compound; space group; case; functional; remark; result
ordered AlAs0.5Sb0.5; P-4m2; -1% strain applied along the [110] axis; PET-MAD-S 1.6 (machine-learned potential); -; "strain-induced change in total energy 0.448 meV atom⁻¹; tension-positive uniaxial stress -0.562 GPa"
CoFe; Cmmm; +4.5% uniaxial strain along [100], other dimensions held; MEAM (force field); -; "strain-induced change in total energy 16.39 meV atom⁻¹; tension-positive uniaxial stress 9.729 GPa"
ordered Cd0.5Zn0.5O; P3m1; ε_biax = -2.25% in the (0001) plane; PET-OMAD-S (machine-learned potential); -; "strain-induced change in total energy 6.266 meV atom⁻¹; half-trace of the in-plane stress tensor (compression negative) -3.166 GPa"
CuPt-ordered InP0.5As0.5; -; -1% strain applied along the [0001] axis; PBE+D3(BJ); -; "strain-induced change in total energy 0.789 meV atom⁻¹; tension-positive uniaxial stress -0.911 GPa"
lanthanum titanium oxide (La2Ti2O7); Cmc2_1; -3.6% strain along [010], no Poisson relaxation; PBEsol; -; "strain-induced change in total energy 11.92 meV atom⁻¹; tension-positive uniaxial stress -8.710 GPa"
Ga3Al2PAs4; R3m; +1% uniaxial strain along [0001]; GFN1-xTB (tight binding); -; "strain-induced change in total energy 0.703 meV atom⁻¹; tension-positive uniaxial stress 0.985 GPa"
Zn2SnSiO6; R3; -1.2% biaxial strain in the (0001) plane; PET-MAD-S 1.6 (machine-learned potential); -; "strain-induced change in total energy 4.308 meV atom⁻¹; half-trace of the in-plane stress tensor (compression negative) -5.735 GPa"
barium titanium vanadium sulfide (Ba2TiVS6); P-3m1; ε_biax = -1.5% in the (11-20) plane; CHGNet 0.3.0 (machine-learned potential); -; "strain-induced change in total energy 1.801 meV atom⁻¹; half-trace of the in-plane stress tensor (compression negative) -0.863 GPa"
hafnium zirconium tantalum nitride (Hf2Zr3TaN6); P3m1; ε_biax = -4.5% in the (0001) plane; SevenNet-l3i5 (machine-learned potential); -; "strain-induced change in total energy 83.88 meV atom⁻¹; half-trace of the in-plane stress tensor (compression negative) -27.40 GPa"
TiSiC2; R3m; +1.6% strain applied along the [0001] axis; PBE; -; "strain-induced change in total energy 2.955 meV atom⁻¹; tension-positive uniaxial stress 5.054 GPa"
alpha-Si3N4; -; biaxially strained by -3% in the (0001) plane, cell otherwise fixed; GFN1-xTB (tight binding); -; "strain-induced change in total energy 29.23 meV atom⁻¹; half-trace of the in-plane stress tensor (compression negative) -14.33 GPa"
barium gallium arsenide (BaGa2As2); P2_1/c; biaxially strained by +2.4% in the (001) plane, cell otherwise fixed; PET-OMat-S (machine-learned potential); -; "strain-induced change in total energy 7.622 meV atom⁻¹; half-trace of the in-plane stress tensor (compression negative) 1.778 GPa"
ordered Sn0.25Ge0.75Te; Cm; biaxially strained by +2.4% in the (001) plane, cell otherwise fixed; SCAN; -; "strain-induced change in total energy 7.767 meV atom⁻¹; half-trace of the in-plane stress tensor (compression negative) 1.752 GPa"
intermetallic ScMnNi4In2; R-3m; ε_biax = +0.75% in the (0001) plane; MACE-MPA-0 (machine-learned potential); -; "strain-induced change in total energy 1.270 meV atom⁻¹; half-trace of the in-plane stress tensor (compression negative) 1.815 GPa"
manganese ruthenium indium carbide (Mn3Ru3In2C2); P4mm; under +1.2% shear between [001] and [110]; MACE-MPA-0 (machine-learned potential); -; "strain-induced change in total energy 0.443 meV atom⁻¹; shear stress 0.887 GPa"
ordered Hf0.5Zr0.5Si0.5Ge0.5O4; I-4m2; +3% strain along [110], no Poisson relaxation; PBE; -; "strain-induced change in total energy 7.441 meV atom⁻¹; tension-positive uniaxial stress 7.148 GPa"
CdGe2SiTe5; P3m1; -0.8% biaxial strain in the (0001) plane; rev-vdW-DF2; doubtful; strain-induced change in total energy 0.162 meV atom⁻¹
dolomite-type CaB2SnO6; -; ε_biax = -1% in the (10-10) plane; PBE; -; "strain-induced change in total energy 1.736 meV atom⁻¹; half-trace of the in-plane stress tensor (compression negative) -2.118 GPa"
ordered Cd0.5Hg0.5Te; P3m1; -3% strain along [11-20], no Poisson relaxation; PBEsol+D3; -; "strain-induced change in total energy 6.787 meV atom⁻¹; tension-positive uniaxial stress -2.247 GPa"
titanium vanadium sulfide (TiVS4); P-3m1; biaxially strained by -2.4% in the (0001) plane, cell otherwise fixed; PBE+D3(BJ); doubtful; strain-induced change in total energy 11.08 meV atom⁻¹
hafnium zirconium niobium nitride (Hf4ZrNbN6); P3m1; biaxially strained by +3% in the (0001) plane, cell otherwise fixed; PET-OMat-S (machine-learned potential); -; "strain-induced change in total energy 35.43 meV atom⁻¹; half-trace of the in-plane stress tensor (compression negative) 15.33 GPa"
ilmenite-type MnGeO3; R-3; -3.6% strain along [0001], no Poisson relaxation; PBEsol; -; "strain-induced change in total energy 10.83 meV atom⁻¹; tension-positive uniaxial stress -9.382 GPa"
Fe3Co7; Amm2; -2% biaxial strain in the (001) plane; EAM (force field); -; "strain-induced change in total energy 6.957 meV atom⁻¹; half-trace of the in-plane stress tensor (compression negative) -5.208 GPa"
gallium aluminum nitride (GaAl2N3); P-3m1; biaxially strained by +3.6% in the (10-10) plane, cell otherwise fixed; LDA; -; "strain-induced change in total energy 42.95 meV atom⁻¹; half-trace of the in-plane stress tensor (compression negative) 20.82 GPa"